First-principles data

[AM05] scandium potassium tin sulfide ScKSnS4 in No. 74 (remark: doubtful: the gap is so narrow that the bands may be inverted): electron effective mass = 0.21 m₀
[r2SCAN] Ca3SeO6 in No. 148: electron effective mass = 0.69 m₀
[optB86b-vdW] C11H12FIN4O3 in P1, at 2 GPa (remark: doubtful): electron effective mass = 1.69 m₀
[vdW-DF-cx] C2H4N2S2 in No. 14 (remark: doubtful): electron effective mass = 1.91 m₀
[r2SCAN] potassium zinc sulfide K2ZnS2 in No. 72: electron effective mass = 0.31 m₀
[AM05] B2 strontium monosulfide, at 3 GPa: electron effective mass = 0.32 m₀
[r²SCAN+rVV10] GeBi2Te4 in No. 166, under biaxial strain of +1% in the (10-10) plane: electron effective mass = 0.12 m₀
[vdW-DF-cx] CaSe (calcium monoselenide) in No. 166: electron effective mass = 0.33 m₀
[optB88-vdW] In2AlPAs2 in No. 156: electron effective mass = 0.04 m₀
[HSE12] magnesium cadmium selenide Mg3Cd4Se7 in No. 160, at the lattice parameters of Mg3Zn4Se7: electron effective mass = 0.18 m₀
[HSE06] Al5InP2As4 in No. 156, +2% [1-100] uniaxial strain, lateral dimensions fixed: electron effective mass = 0.33 m₀
[r2SCAN] Cd3S2Te in No. 8: electron effective mass = 0.12 m₀
[LAK] Cd5HgS3Te3 in No. 8, under biaxial strain of -0.8% in the (001) plane: electron effective mass = 0.12 m₀
[PBEsol] KYbSe2 (potassium ytterbium selenide) in No. 194: electron effective mass = 0.48 m₀
[r2SCAN] CH6BF4N3 in No. 160, at 2 GPa: electron effective mass = 2.14 m₀
[PBEsol] potassium iron selenide KFeSe2 in No. 15, (001) in-plane biaxial strain of +1.5%, no out-of-plane cell relaxation (remark: doubtful): electron effective mass = 2.25 m₀
[LDA] CO2 in P6222: electron effective mass = 1.16 m₀
[WC] LiBGeS4 in I-4: electron effective mass = 1.05 m₀
[r2SCAN] cadmium manganese telluride Cd3MnTe4 in No. 160: electron effective mass = 0.09 m₀
[rVV10] C7H5IO2 in No. 4, at 4.5 GPa: electron effective mass = 1.77 m₀
[LDA] Nb-Co-Ga-Bi compound Nb2Co2GaBi in No. 122 (remark: doubtful): electron effective mass = 0.26 m₀
[rVV10] magnesium zinc chloride MgZn2Cl6 in No. 12, (001) in-plane biaxial strain of -2.25%, no out-of-plane cell relaxation: electron effective mass = 0.40 m₀
[r²SCAN+D3(BJ)] ordered InAl0.5Ga0.5Se3 in No. 160: electron effective mass = 0.16 m₀
[rSCAN] ZrSnSe2S2 in No. 81, at 1.5 GPa: electron effective mass = 0.61 m₀